Compound & Space group & Case & Theory & D(E) averaged from about 0.4 eV below to about 0.4 eV above EF [states/eV per atom] & Spin polarisation near the Fermi level [%] & Largest local spin magnetic moment μ_spin [μ_B] \\
\hline
trigonal zirconium niobium molybdenum sulfide (ZrNb2MoS8) & P3m1, #156 & niobium-site bismuth (site 1 of 2), 1/6 substitution & rVV10 & 0.405 & -6.33 & 0.328 \\